Within transition-state theory on HSE06-D3(BJ)//r2SCAN+rVV10, the reaction OH* + CF3C2H4SH → C3H4F3S* + H2O on a-HfO2 with a surface OH coverage of 6.7 per nm² (1.19 nm² slab cell, gas phase at 10 Pa) (remark: r2SCAN+rVV10 missed its lab check on sticking probabilities; one patch of a glass that a learned potential made; with estimated vibrations) is found to have a lg(k/s⁻¹) for the reaction starting from the adsorbed state, 250 °C of 12.8.